crystal & case & functional & remark & calculated thin-slab band gap including surface states at the transition state [eV] \\
\hline
amorphous SiO2 with 4.1 OH per nm² & etch step (*O)2SiF2 + HCl(g) + NH3(g) → (*O)SiClF2 + *OH + NH3(g) (HCl breaking the Si-O back bond, with NH3 as the proton's relay; once the site has reacted with 1 HF), at the Si that starts bonded to F at 1.57, F at 1.58, O at 1.60 and O at 1.61 Å, whose 1.61 Å bond breaks, 1.45 nm² cell & HSE06-D3(BJ)//r2SCAN+rVV10 & one patch of a glass that a learned potential made; one site of one small amorphous model; the saddle covers only a later part of the step; the surface is metastable, as it has a lower form & 7.00 \\
Si(111) with a single hydrogen atom chemisorbed on each first-layer silicon atom & etch step (*Si)GeH2Cl → *SiH + GeHCl(g) (GeHCl leaving), 1.15 nm² slab model & HSE06-D3(BJ)//r2SCAN+rVV10 & its k-points omit Γ, so the gap may be too wide; the saddle covers only part of the step & 1.85 \\